First-principles data

[rev-vdW-DF2] Hf(OMe)4 adsorbed on bare θ-TaN(0001), ending in Ta, molecular adsorption, coverage 1.12 nm⁻² (remark: partly dissociated, with a bond stretched by over 18%; the surface is metastable, as it has a lower form): shortest bond from adsorbate Hf to surface Ta = 2.85 Å